DFT results

Task: estimate the rVV10 result for PtSSe in R-3m, rhombohedral ([1-100], [0001] shear strain component = +3.6%).
Answer: E(ε) − E(0) 0.704 meV/atom and shear stress component 0.240 GPa

Task: estimate the PBEsol result for Al6P2AsSb3 in P3m1, trigonal.
Answer: E_f -0.26 eV/atom

Task: estimate the SevenNet-l3i5 (machine-learned potential) result for K2GeF2Cl4 in I4/mmm, tetragonal.
Answer: E_f -1.86 eV/atom

Q: What does GW (G₀W₀@HSE06) give for HfTlS2Cl in P21/m, monoclinic (+3% [010] uniaxial strain, lateral dimensions fixed)?
A: The calculated minimum direct band gap is 2.792 eV.

Task: estimate the PBEsol result for BeCdZn2Se4 in R3m (remark: doubtful).
Answer: ε(0) 10.2

Q: What does HSE06 give for Al5P4As in I-4?
A: The calculated minimum direct band gap is 2.673 eV.

Q: What does PBEsol give for AlYF6 in Fm-3m, cubic (biaxially strained by -3% in the (001) plane)?
A: The E(ε) − E(0) is 26.24 meV/atom and the mean biaxial stress (tension positive) is -9.610 GPa.

Q: What does PET-OMAD-S (machine-learned potential) give for Zn3Cu2 in P-3m1, trigonal (remark: without LO-TO splitting)?
A: The ω_max(Γ) is 242 cm^-1.

Task: estimate the SevenNet-l3i5 (machine-learned potential) result for InAlPAs in R3m.
Answer: cell volume per atom 25.1 Å³/atom

Q: What does MS-B86bl give for InLa2MgN in P4/mmm, tetragonal?
A: The E_f is -0.74 eV/atom.

Task: estimate the PBEsol result for AgLa2Si3 in P-6m2, hexagonal (remark: without LO-TO splitting).
Answer: ω_max(Γ) 329 cm^-1

Task: estimate the PET-OMAD-S (machine-learned potential) result for SrCaRu2Ge2 in P4mm (remark: without LO-TO splitting).
Answer: ω_max(Γ) 260 cm^-1